First-principles data

zincblende Si₀.₅Ge₀.₅ [F-43m], B replacing Ge adjacent to the Si vacancy (B_Ge–V_Si), ordered-alloy cell, N↑ − N↓ equivalent to 0 μB with defect charge +1 and 1 μB with defect charge 0
functional: HISS + one-dimensional multiphonon theory with HSE06 coupling
remark: the carrier changes its orbital on the way; such values missed their lab check badly, and real capture can be far faster
hole trapping cross-section at 300 K, direct multiphonon mechanism, trap charge 0 before capture: 2e-14 cm²

amorphous In-Ga-Zn oxide (In:Ga:Zn = 1:4:1), O atom (neighbours Ga at 1.95 Å (which has 3 O), Ga at 1.96 Å (4 O), In at 2.20 Å (5 O), Zn at 2.20 Å (5 O); 2.54 Å from the defect) at an O vacancy (charge +1; the missing O was bonded to 1 In, 2 Ga and 1 Zn; nearest metals Ga at 1.7 Å, Zn at 2.0 Å, Ga at 2.3 Å, In at 2.4 Å and Ga at 3.5 Å)
functional: LAK on r²SCAN geometries
remark: not checked against measurements; a learned potential made the glass; this form is never the stable one in HSE06
A_iso(¹⁷O): -56.7 MHz
smallest-magnitude principal value of the ¹⁷O hyperfine tensor: -45.3 MHz
intermediate-magnitude principal value of the ¹⁷O hyperfine tensor: -45.8 MHz
largest-magnitude ¹⁷O A-tensor principal component: -78.8 MHz

gas-phase EI fragmentation Sc(NH₂) + e⁻ → [NH₂]⁺ + Sc + 2e⁻
functional: ωB97M-V//ωB97X-D3(BJ)
remark: not checked against measurements
thermodynamic threshold energy at 0 K: 14.69 eV

the reaction CH2C(CH)N* → CH2CN* + CH* on Si-terminated TaSi2(10-12)
functional: RPBE//rev-vdW-DF2
remark: not checked against measurements
reaction energy for separately adsorbed reactants and products: 0.18 eV

GeO₂ (amorphous), reaction Ge-O + HF → Ge-F + H-O of one molecule with one Ge-O bond, at the bond giving the lowest saddle point located
functional: r²SCAN+rVV10
remark: barely checked against measurements; a learned potential made the glass; probably about 0.2 eV too low, to judge by coupled cluster on molecules; the attacked bond doesn't fully break
reaction barrier measured from the molecule's most stable state beside the bond: 0.41 eV

amorphous HfO₂ surface bearing 6.7 OH groups per nm², reaction [C3H7O]* + HfCp(NMe2)3 → NMe2* + [C3H7O]Hf(C5H5)(NMe2)2 (HfCp(NMe2)3 = (cyclopentadienyl)tris(dimethylamido)hafnium) at a full inhibitor layer of isopropanol (bound by iPrOH + OH* → C3H7O* + H2O; 5.0 per nm²), less one molecule per cell,, in-plane cell area 1.19 nm², pressure of the gas 10 Pa
functional: transition-state theory on ωB97M-V//r²SCAN+rVV10
remark: not checked against measurements; from a constrained structure, not a true saddle; one patch of a glass that a learned potential made; with estimated vibrations
Arrhenius activation energy of the reaction from the adsorbed state at 250 °C: 3.81 eV
log10[k(250 °C)/s⁻¹] for the adsorbed precursor state reacting: -28.6
log10 of the reactive sticking probability at 250 °C: -41.1

CH₃C(O)OOH + GeH(GeH₃)₂(SiH₃) → CH₃COOH + GeH(GeH₃)₂(OSiH₃) (in water), undissociated species, c = 1 mol/L, pure H2O as implicit solvent only
functional: ωB97M-V/C-PCM//B3LYP-D4
remark: checked against only a few measurements
reaction Gibbs energy Δ_rG at 25 °C: -412.5 kJ mol⁻¹

tungsten disilicide [I4/mmm], Pt interstitial migration
functional: optB86b-vdW on r²SCAN geometries
remark: not checked against measurements
activation energy for migration within the (001) plane: 3.47 eV
upper-bound activation energy for migration in three dimensions: 3.88 eV